Simulation summary

SiH(NMe2)3 adsorbed on Si0.5Ge0.5(100)-(2×1), with one H on each dimer atom, molecular adsorption, coverage 0.82 nm⁻² by r2SCAN+rVV10 (remark: one random arrangement of the alloy) => min. nonbonded d(H···Ge), H in adsorbate, Ge in surface 2.96 Å
H2 on mono-H-terminated Ge(100)-(2×1), both dimer atoms carrying one H each, molecular adsorption, coverage 0.78 nm⁻² by r2SCAN+rVV10 => min. nonbonded d(H···Ge), H in adsorbate, Ge in surface 3.42 Å, largest Δr(H–H) upon adsorption 0.003 Å